Compound, Case, Theory, ⟨r(Ti–O_carboxyl)⟩ [Å], Mean Ti–oxo bond distance [Å], Ti–O(H) bond length (avg.) [Å], Number of H-bonds donated by the solute to the outer waters, Number of solute–outer water hydrogen bonds with the solute as acceptor
[TiO(C2H3O2)2(OH)2]²⁻(aq), "octahedral, singlet, ligand bound by 3 carboxyl O; ligand, in any protonation state: acetate", B3LYP-D4/C-PCM with 12 explicit outer waters, 2.237, 1.696, 1.901, 1, 8